Formula & Space group & Method & CIE 1976 lightness & CIELAB a* & Yellowness (b*) & Chroma in the CIE L*a*b* colour space \\
\hline
Pd$_5$Au$_7$ & C2/m & r2SCAN & 81 & 0.00 & 5 & 5 \\
TiMo$_5$ & C2/m & r2SCAN & 81 & 0.00 & -1 & 1 \\
Zr$_2$Ni$_2$SnSb & I$\bar{4}$2d & r2SCAN & 73 & 1 & -1 & 1 \\
Y$_4$Ga$_2$N & I4/mmm & r2SCAN & 72 & -1 & 3 & 3 \\
La$_2$PtIn$_8$ & P4/mmm & r2SCAN & 86 & -3 & 5 & 6 \\
Sr$_3$Ca$_{12}$Al & P4/mmm & r2SCAN & 88 & -3 & 14 & 14 \\
SrPd$_5$Sb$_2$ & Immm & r2SCAN & 77 & -1 & 8 & 8 \\
ScTa$_2$NbC$_4$ & P2/m & r2SCAN & 64 & 1 & -8 & 8 \\
TiMoSb$_4$ & Cm & r2SCAN & 77 & 0.00 & -1 & 1 \\
Rh$_2$ZnAl$_8$ & C2/m & r2SCAN & 81 & 1 & 0.00 & 1 \\
SrZn$_2$InAl & I4mm & r2SCAN & 80 & -1 & 3 & 4 \\
TaNb$_4$Pt & P2$_1$/m & r2SCAN & 84 & 0.00 & 6 & 6 \\
Sc2Rh3In2 & R-3m & r2SCAN & 76 & -5 & 7 & 8 \\
Ba$_2$PtZn$_3$ & Fmmm & r2SCAN & 81 & -2 & 17 & 17 \\
PtInSi & P4/nmm & r2SCAN & 73 & 4 & 0.00 & 4 \\
Zn4Ga & R-3m & r2SCAN & 93 & 4 & 1 & 4 \\
YTa$_2$Ga$_4$ & I4/mmm & r2SCAN & 74 & 1 & 0.00 & 1 \\
CaNi2Zn9 & P6/mmm & r2SCAN & 83 & -4 & -1 & 4 \\
Hf3Mn & Immm & r2SCAN & 77 & 1 & 0.00 & 1 \\
Sr$_3$LaCu$_2$O$_8$ & Amm2 & r2SCAN & 61 & 3 & 8 & 9 \\
HfPd$_2$Au$_4$ & C2/m & r2SCAN & 80 & 3 & -1 & 3 \\
LaY$_2$ScAs$_4$ & P2/m & r²SCAN+rVV10 & 67 & 0.00 & 1 & 1 \\
P$_2$H$_4$I$_3$ & C2/c & r²SCAN+rVV10 & 65 & 0.00 & 16 & 16 \\
Ni$_2$Cu$_3$Zn$_3$ & P$\bar{6}$2m & r2SCAN & 78 & 1 & -5 & 5 \\
Ti3AuC & Pm-3m & r2SCAN & 79 & -2 & 7 & 7 \\
GdIr$_2$B$_2$ & Fddd & r2SCAN & 69 & 0.00 & -3 & 3 \\
Cu$_2$PdSe$_4$ & Imma & r2SCAN & 80 & -4 & 4 & 6 \\
Ag$_2$Ga$_3$Al$_4$ & C2/m & r2SCAN & 92 & 1 & -1 & 2 \\
Hf$_6$ZnAs$_2$ & P$\bar{6}$2m & r2SCAN & 78 & 0.00 & 5 & 5 \\
La$_2$Ni$_2$SbP & P$\bar{6}$m2 & r2SCAN & 72 & 1 & 9 & 9 \\
CaLaNiZn & Amm2 & r2SCAN & 81 & 0.00 & 3 & 3 \\
Zr$_2$Pt$_3$Au$_3$ & R32 & r2SCAN & 77 & 0.00 & 3 & 3 \\